First-principles data

r²SCAN+U+rVV10 run on FrFeI3 (C2/c) finished: calculated Eg = 2.54 eV